At the rev-vdW-DF2 level, the band of the bend of OH bonded to Si (mixed with the Si-O stretch of OH bonded to Si; the 2nd highest in wavenumber of 3 such; one mode per cell) at the reacting site after the step O-H* + SiMe2(NMe2)2 → O-SiMe(NMe2)2* + CH4 on amorphous SiO2 with 4.1 OH per nm² (1.5 nm² cell) (remark: such values missed their lab check in r2SCAN+rVV10; one small patch, and a learned potential made the glass; the product may have lower forms) shows an ω_harm of 1056 cm⁻¹.